DFT results

Q: What does transition-state theory on rev-vdW-DF2//r²SCAN+rVV10 give for the reaction O-H* + Hf(NMe2)4 → O-Hf(NMe2)3* + HNMe2 (Hf(NMe2)4 = tetrakis(dimethylamido)hafnium) at a full inhibitor layer of (dimethylamino)dimethyl(3,3,3-trifluoropropyl)silane (bound by SiMe2(C2H4CF3)(NMe2) + H* → SiC5H10F3* + C2H7N; 1.7 per nm²), less one molecule per cell, on amorphous HfO2 surface bearing 6.7 OH groups per nm² (in-plane cell area 1.19 nm², pressure of the gas 10 Pa) (remark: not checked against measurements; from a constrained structure, not a true saddle; one patch of a glass that a learned potential made; the true top may be higher; with estimated vibrations)?
A: The log10 of the net rate per site in s⁻¹, ignoring competing reactions (150 °C) is 0.9, the log10 of the net rate per site in s⁻¹, ignoring competing reactions (250 °C) is -0.7 and the log10 of the net rate per site in s⁻¹, ignoring competing reactions (350 °C) is -1.8.

Task: estimate the transition-state theory on optB88-vdW//r²SCAN+rVV10 result for the reaction Ru(EtCp)(NC4H4) → C11H12NRu* + H* (by C-H scission, with the H going to the surface's N; Ru(EtCp)(NC4H4) = (ethylcyclopentadienyl)(pyrrolyl)ruthenium) on bare TiN(100) slab (in-plane cell area 1.16 nm², pressure of the gas 10 Pa) (remark: r2SCAN+rVV10 missed its lab check on sticking probabilities; a lower, reacted state exists; crowded by its periodic images; the product can fall back, so it assumes a further step that takes 1 s; with estimated vibrations).
Answer: log10 of the net rate per site in s⁻¹, ignoring competing reactions (150 °C) -9.3, log10 of the net rate per site in s⁻¹, ignoring competing reactions (250 °C) -7.6, log10 of the net rate per site in s⁻¹, ignoring competing reactions (350 °C) -7.7 and log10 of the net rate per site in s⁻¹, ignoring competing reactions (450 °C) -8.6

Q: What does transition-state theory on r²SCAN+rVV10 give for the reaction RuCp2 → Ru(C5H5)* + C5H5* (RuCp2 = bis(cyclopentadienyl)ruthenium) on bare Ir(111) (1.02 nm² cell, gas at 10 Pa) (remark: this method missed its lab check on sticking probabilities; crowded by its periodic images; from a constrained structure, not a true saddle; the adsorbed molecule has a nearly broken bond; with estimated vibrations)?
A: The log10 of the net rate per site in s⁻¹, ignoring competing reactions (150 °C) is -6.1, the log10 of the net rate per site in s⁻¹, ignoring competing reactions (250 °C) is -2.4, the log10 of the net rate per site in s⁻¹, ignoring competing reactions (350 °C) is 0.1 and the log10 of the net rate per site in s⁻¹, ignoring competing reactions (450 °C) is 1.9.

Q: What does transition-state theory on ωB97M-V//r²SCAN+rVV10 give for the reaction C2H5O* + H2 → EtOH + H* at a full inhibitor layer of ethanol (bound by EtOH + OH* → C2H5O* + H2O; 4.5 per nm²) on m-ZrO2(-111) hydroxylated with 4.5 bridging OH nm⁻² (in-plane cell area 1.33 nm², pressure of the gas 10 Pa) (remark: r2SCAN+rVV10 missed its lab check on layers' densities and losses)?
A: The log10 of the net rate per site in s⁻¹, ignoring competing reactions (150 °C) is -17.9, the log10 of the net rate per site in s⁻¹, ignoring competing reactions (250 °C) is -13.1, the log10 of the net rate per site in s⁻¹, ignoring competing reactions (350 °C) is -10.0 and the log10 of the net rate per site in s⁻¹, ignoring competing reactions (450 °C) is -7.9.

Task: estimate the transition-state theory on optB88-vdW//r²SCAN+rVV10 result for the reaction Hf(NMe2)4 → C8H23HfN4* + H* (by C-H scission; Hf(NMe2)4 = tetrakis(dimethylamido)hafnium) at a full inhibitor layer of (dimethylamino)trimethylsilane (bound by SiMe3(NMe2) → SiC5H14N* + ½ H2; 2.2 per nm²) on bare (10-10) face of ruthenium (in-plane cell area 0.92 nm², pressure of the gas 10 Pa) (remark: not checked against measurements; assumes that the H is carried off; crowded by its periodic images; its electronic state is in doubt; r2SCAN+rVV10's magnetism here may be an artefact; with estimated vibrations).
Answer: log10 of the net rate per site in s⁻¹, ignoring competing reactions (150 °C) -1.6, log10 of the net rate per site in s⁻¹, ignoring competing reactions (250 °C) -2.2 and log10 of the net rate per site in s⁻¹, ignoring competing reactions (350 °C) -3.0

Task: estimate the transition-state theory on r²SCAN+rVV10 result for the reaction O-H* + MoO2(acac)2 → O-MoO2(acac)* + Hacac (MoO2(acac)2 = bis(acetylacetonato)dioxomolybdenum) at a full inhibitor layer of acetylacetone (enol) (bound by Hacac + OH* → C5H7O2* + H2O; 3.6 per nm²) on amorphous Al2O3 surface bearing 7.2 OH groups per nm² (in-plane cell area 1.11 nm², pressure of the gas 10 Pa) (remark: not checked against measurements; crowded by its periodic images; one patch of a glass that a learned potential made; the slab has a lower form; with estimated vibrations).
Answer: log10 of the net rate per site in s⁻¹, ignoring competing reactions (150 °C) -24.8, log10 of the net rate per site in s⁻¹, ignoring competing reactions (250 °C) -20.9 and log10 of the net rate per site in s⁻¹, ignoring competing reactions (350 °C) -18.3

Task: estimate the transition-state theory on r²SCAN+rVV10 result for the reaction Ru(PhEt)(Et-chd·H)* + H2 → RuH(PhEt)* + Et-chd·H2 on β-Si3N4(0001) with 6.0 OH and 6.0 NH per nm², carrying the product of O-H* + Ru(PhEt)(Et-chd) → O-Ru(PhEt)(Et-chd·H)* (1.50 nm² cell, gas at 10 Pa) (remark: not checked against measurements; a lower path may exist; the slab has a lower form).
Answer: log10 of the net rate per site in s⁻¹, ignoring competing reactions (150 °C) -6.2, log10 of the net rate per site in s⁻¹, ignoring competing reactions (250 °C) -4.5, log10 of the net rate per site in s⁻¹, ignoring competing reactions (350 °C) -3.3 and log10 of the net rate per site in s⁻¹, ignoring competing reactions (450 °C) -2.4

Task: estimate the transition-state theory on optB88-vdW//r²SCAN+rVV10 result for the reaction O-H* + HfCl4 → O-HfCl3* + HCl at a full inhibitor layer of (dimethylamino)trimethylsilane (bound by SiMe3(NMe2) + H* → SiC3H9* + C2H7N; 2.8 per nm²), less one molecule per cell, on hydroxylated wurtzite ZnO(0001), with 5.6 bridging OH per nm² (1.44 nm² cell, gas at 10 Pa) (remark: not checked against measurements; from a constrained structure, not a true saddle; the polar slab has an unscreened field; the products lie above the transition state; with estimated vibrations).
Answer: log10 of the net rate per site in s⁻¹, ignoring competing reactions (150 °C) 0.3, log10 of the net rate per site in s⁻¹, ignoring competing reactions (250 °C) 3.2 and log10 of the net rate per site in s⁻¹, ignoring competing reactions (350 °C) 4.0

Task: estimate the transition-state theory on optB88-vdW//r²SCAN+rVV10 result for the reaction O-H* + MoCl5 → O-MoCl4* + HCl at a full inhibitor layer of acetic acid (bound by AcOH + OH* → C2H3O2* + H2O; 4.1 per nm²), less one molecule per cell, on amorphous MoO3 with 4.1 OH per nm² (a model of molybdenum's native oxide) (1.46 nm² cell, gas at 10 Pa) (remark: not checked against measurements; a structure isn't fully relaxed; from a constrained structure, not a true saddle; one patch of a glass that a learned potential made; the products lie above the transition state; the reference layer relaxed to a lower form; with estimated vibrations).
Answer: log10 of the net rate per site in s⁻¹, ignoring competing reactions (250 °C) 3.8, log10 of the net rate per site in s⁻¹, ignoring competing reactions (400 °C) 3.4 and log10 of the net rate per site in s⁻¹, ignoring competing reactions (550 °C) 2.9

Task: estimate the transition-state theory on r²SCAN+rVV10 result for the reaction [C4H9S]* + MoCl5 → Cl* + [C4H9S]MoCl4 at a full inhibitor layer of butanethiol (bound by BuSH → C4H9S* + ½ H2; 5.6 per nm²), less one molecule per cell, on bare Cu(110) (1.08 nm² cell, gas at 10 Pa) (remark: not checked against measurements; from a constrained structure, not a true saddle; the adsorbed precursor is ionized, so this holds only at about one per cell; the top may be a constrained point on the way into the layer; with estimated vibrations).
Answer: log10 of the net rate per site in s⁻¹, ignoring competing reactions (250 °C) -8.4, log10 of the net rate per site in s⁻¹, ignoring competing reactions (400 °C) -2.2 and log10 of the net rate per site in s⁻¹, ignoring competing reactions (550 °C) 1.7

Q: What does transition-state theory on r²SCAN+rVV10 give for the reaction O-H* + Ru(EtCp)2 → O-Ru(EtCp)* + EtCpH (Ru(EtCp)2 = bis(ethylcyclopentadienyl)ruthenium) at a full inhibitor layer of (tert-butyl)(dimethylamino)dimethylsilane (bound by SiMe2(tBu)(NMe2) + H* → SiC6H15* + C2H7N; 2.1 per nm²), less one molecule per cell, on amorphous SiO2 with 4.1 OH per nm² (1.45 nm² cell, gas at 10 Pa) (remark: not checked against measurements; a higher saddle may lie on the way; an unconfirmed saddle; one patch of a glass that a learned potential made; the slab has a lower form; with estimated vibrations)?
A: The log10 of the net rate per site in s⁻¹, ignoring competing reactions (150 °C) is -22.7, the log10 of the net rate per site in s⁻¹, ignoring competing reactions (250 °C) is -19.0 and the log10 of the net rate per site in s⁻¹, ignoring competing reactions (350 °C) is -16.4.

Task: estimate the transition-state theory on optB88-vdW//r²SCAN+rVV10 result for the reaction C4H9S* → C4H8 + S* + H* at a full inhibitor layer of butanethiol (bound by BuSH + OH* → C4H9S* + H2O; 3.8 per nm²) on disordered RuO2 layer on Ru(0001), with 3.8 OH per nm² (a model of ruthenium's native oxide) (1.57 nm² cell) (remark: r2SCAN+rVV10 missed its lab check on layers' densities and losses; its electronic state is in doubt; one patch of a glass that a learned potential made; the loss may only thin the layer).
Answer: log10 of the net rate per site in s⁻¹, ignoring competing reactions (150 °C) -4.5, log10 of the net rate per site in s⁻¹, ignoring competing reactions (250 °C) -1.1, log10 of the net rate per site in s⁻¹, ignoring competing reactions (350 °C) 1.2 and log10 of the net rate per site in s⁻¹, ignoring competing reactions (450 °C) 2.9

Task: estimate the transition-state theory on r²SCAN+rVV10 result for the reaction GeCl4 → GeCl3* + Cl* (opening one of the surface's Si-Ge bonds) on hydrogen-passivated Si0.5Ge0.5(100)-(2×1) surface with a single H on every dimer atom (in-plane cell area 1.22 nm², pressure of the gas 10 Pa) (remark: this method missed its lab check on sticking probabilities; a lower path may exist; an upper limit; one random arrangement of the alloy; other bonds change too; the product can fall back, so it assumes a further step that takes 1 s; the product may have a lower form; with estimated vibrations).
Answer: log10 of the net rate per site in s⁻¹, ignoring competing reactions (150 °C) -16.8, log10 of the net rate per site in s⁻¹, ignoring competing reactions (250 °C) -16.0, log10 of the net rate per site in s⁻¹, ignoring competing reactions (350 °C) -15.4 and log10 of the net rate per site in s⁻¹, ignoring competing reactions (450 °C) -15.0

Task: estimate the transition-state theory on rev-vdW-DF2//r²SCAN+rVV10 result for the reaction C2H5S* → C2H5* + S* at a full inhibitor layer of ethanethiol (bound by EtSH → C2H5S* + ½ H2; 6.1 per nm²) on bare W(110) (1.48 nm² cell) (remark: r2SCAN+rVV10 missed its lab check on layers' densities and losses; other bonds change too; the loss may only thin the layer; the product can fall back, so it assumes a further step that takes 1 s; the products may lie far above their lowest places; with estimated vibrations).
Answer: log10 of the net rate per site in s⁻¹, ignoring competing reactions (150 °C) 3.7 and log10 of the net rate per site in s⁻¹, ignoring competing reactions (250 °C) 2.9

Task: estimate the transition-state theory on rev-vdW-DF2//r²SCAN+rVV10 result for the reaction MoO2(acac)* + H2 → MoHO(OH)(acac)* on amorphous TiO2 carrying chemisorbed O-MoO2(acac)* (from MoO2(acac)2 + O-H*, Hacac eliminated), 4.1 OH per nm² (in-plane cell area 1.46 nm², pressure of the gas 10 Pa) (remark: not checked against measurements; one patch of a glass that a learned potential made; the precursor's own reaction is doubtful; the product can fall back, so it assumes a further step that takes 1 s; with estimated vibrations).
Answer: log10 of the net rate per site in s⁻¹, ignoring competing reactions (150 °C) -21.5, log10 of the net rate per site in s⁻¹, ignoring competing reactions (250 °C) -19.5, log10 of the net rate per site in s⁻¹, ignoring competing reactions (350 °C) -18.1 and log10 of the net rate per site in s⁻¹, ignoring competing reactions (450 °C) -17.1

Task: estimate the transition-state theory on optB88-vdW//r²SCAN+rVV10 result for the reaction Hf(NMe2)4 → C8H23HfN4* + H* (by C-H scission; Hf(NMe2)4 = tetrakis(dimethylamido)hafnium) at a full inhibitor layer of pyridine (bound by pyridine → C5H4N* + H*; 3.8 per nm²), less one molecule per cell, on bare TiSi2 (C54) (001) (in-plane cell area 1.57 nm², pressure of the gas 10 Pa) (remark: not checked against measurements; assumes that the H is carried off; from a constrained structure, not a true saddle; its electronic state is in doubt; the slab has a lower form; with estimated vibrations).
Answer: log10 of the net rate per site in s⁻¹, ignoring competing reactions (150 °C) -14.1, log10 of the net rate per site in s⁻¹, ignoring competing reactions (250 °C) -12.8 and log10 of the net rate per site in s⁻¹, ignoring competing reactions (350 °C) -11.9

Q: What does transition-state theory on ωB97M-V//r²SCAN+rVV10 give for the reaction Si-H* + HfCl4 → Si-HfCl3* + HCl on H–Si(110) (every top-layer Si singly H-terminated) (in-plane cell area 1.25 nm², pressure of the gas 10 Pa) (remark: r2SCAN+rVV10 missed its lab check on sticking probabilities; with estimated vibrations)?
A: The log10 of the net rate per site in s⁻¹, ignoring competing reactions (150 °C) is -22.1, the log10 of the net rate per site in s⁻¹, ignoring competing reactions (250 °C) is -18.0, the log10 of the net rate per site in s⁻¹, ignoring competing reactions (350 °C) is -15.1 and the log10 of the net rate per site in s⁻¹, ignoring competing reactions (450 °C) is -13.0.

Task: estimate the transition-state theory on optB88-vdW//r²SCAN+rVV10 result for the reaction O-H* + Ru(tmm)(CO)3 → O-Ru(CO)3(tmm·H)* (Ru(tmm)(CO)3 = tricarbonyl(trimethylenemethane)ruthenium) at a full inhibitor layer of butylphosphonic acid (bound by BuPO3H2 → PC4H10O3* + H*; 2.8 per nm²) on wurtzite-structure (B4) CoO(0001) with 5.7 bridging OH per nm², standing in for the native oxide of cobalt (in-plane cell area 1.40 nm², pressure of the gas 10 Pa) (remark: not checked against measurements; a higher saddle may lie on the way; a product has no bond to the surface, and might desorb; a surface atom is drawn up, over an unknown barrier; an unconfirmed saddle; other bonds change too; the product can fall back, so it assumes a further step that takes 1 s; the true top may be higher; this method nearly closes the oxide's gap; with estimated vibrations).
Answer: log10 of the net rate per site in s⁻¹, ignoring competing reactions (150 °C) -4.3, log10 of the net rate per site in s⁻¹, ignoring competing reactions (250 °C) -6.2 and log10 of the net rate per site in s⁻¹, ignoring competing reactions (350 °C) -7.4

Q: What does transition-state theory on rev-vdW-DF2//r²SCAN+rVV10 give for the reaction [C2H6N]* + Ru(EtCp)2 → EtCp* + [C2H6N]Ru(EtCp) (Ru(EtCp)2 = bis(ethylcyclopentadienyl)ruthenium) at a full inhibitor layer of (dimethylamino)trimethylsilane (bound by SiMe3(NMe2) → SiC3H9* + C2H6N*; 1.1 per nm²) on (2×1) oxygen-covered Mo(110) surface (½ ML in threefold sites) (in-plane cell area 1.82 nm², pressure of the gas 10 Pa) (remark: not checked against measurements; a structure isn't fully relaxed; from a constrained structure, not a true saddle; the products lie above the transition state; with estimated vibrations)?
A: The log10 of the net rate per site in s⁻¹, ignoring competing reactions (150 °C) is -32.7, the log10 of the net rate per site in s⁻¹, ignoring competing reactions (250 °C) is -25.8 and the log10 of the net rate per site in s⁻¹, ignoring competing reactions (350 °C) is -21.3.

Task: estimate the transition-state theory on r²SCAN+rVV10 result for the reaction [C4H9S]* + MoCl5 → Cl* + [C4H9S]MoCl4 at a full inhibitor layer of butanethiol (bound by BuSH → C4H9S* + H*; 4.4 per nm²) on NiSi(010) (bare, space group Pnma, shortest axis b) (in-plane cell area 1.13 nm², pressure of the gas 10 Pa) (remark: not checked against measurements; each molecule is taken to wait as the bound ion; from a constrained structure, not a true saddle; other bonds change too; the adsorbed precursor is ionized, so this holds only at about one per cell; the products lie above the transition state; the slab has a lower form; with estimated vibrations).
Answer: log10 of the net rate per site in s⁻¹, ignoring competing reactions (250 °C) -0.2, log10 of the net rate per site in s⁻¹, ignoring competing reactions (400 °C) 1.2 and log10 of the net rate per site in s⁻¹, ignoring competing reactions (550 °C) 0.9

Task: estimate the transition-state theory on optB88-vdW//r²SCAN+rVV10 result for the reaction O-H* + Ru(cymene)(chd) → O-Ru(cymene)(chd·H)* (Ru(cymene)(chd) = (1,3-cyclohexadiene)(p-cymene)ruthenium) on amorphous Ta2O5 surface bearing 4.7 OH groups per nm² (in-plane cell area 1.27 nm², pressure of the gas 10 Pa) (remark: r2SCAN+rVV10 missed its lab check on sticking probabilities; a lower path may exist; one patch of a glass that a learned potential made; other bonds change too; the product can fall back, so it assumes a further step that takes 1 s; the slab has a lower form).
Answer: log10 of the net rate per site in s⁻¹, ignoring competing reactions (150 °C) -5.1, log10 of the net rate per site in s⁻¹, ignoring competing reactions (250 °C) -5.0, log10 of the net rate per site in s⁻¹, ignoring competing reactions (350 °C) -6.8 and log10 of the net rate per site in s⁻¹, ignoring competing reactions (450 °C) -8.2

Q: What does transition-state theory on r²SCAN+rVV10 give for the reaction Hf(NMe2)4 → Hf(NMe2)3* + NMe2* (Hf(NMe2)4 = tetrakis(dimethylamido)hafnium) at a full inhibitor layer of butanethiol (bound by BuSH → C4H9S* + ½ H2; 7.0 per nm²) on bare Rh(111) (0.99 nm² cell, gas at 10 Pa) (remark: not checked against measurements; a structure isn't fully relaxed; a surface atom is drawn up, over an unknown barrier; from a constrained structure, not a true saddle; r2SCAN+rVV10's magnetism here may be an artefact; the final products' energy is unknown; the top may be a constrained point on the way into the layer; with estimated vibrations)?
A: The log10 of the net rate per site in s⁻¹, ignoring competing reactions (150 °C) is -63.7, the log10 of the net rate per site in s⁻¹, ignoring competing reactions (250 °C) is -52.8 and the log10 of the net rate per site in s⁻¹, ignoring competing reactions (350 °C) is -45.4.

Task: estimate the transition-state theory on optB88-vdW//r²SCAN+rVV10 result for the reaction CoCp(CO)2 → Co(C5H5)(CO)* + CO* (CoCp(CO)2 = dicarbonyl(cyclopentadienyl)cobalt) on bare Co(0001) (0.84 nm² cell, gas at 10 Pa) (remark: r2SCAN+rVV10 missed its lab check on sticking probabilities; with estimated vibrations).
Answer: log10 of the net rate per site in s⁻¹, ignoring competing reactions (150 °C) 4.2, log10 of the net rate per site in s⁻¹, ignoring competing reactions (250 °C) 4.0, log10 of the net rate per site in s⁻¹, ignoring competing reactions (350 °C) 3.6 and log10 of the net rate per site in s⁻¹, ignoring competing reactions (450 °C) 3.2